orthorhombic ZrTaN2 (No. 51) / r2SCAN meta-GGA / crystal density 11.07 g/cm³ / mean nearest-neighbor separation 2.240 Å / lattice parameter a 5.539 Å / cell length b 3.059 Å / lattice constant c 5.312 Å / average Zr-site bond length (6 nearest neighbors) 2.246 Å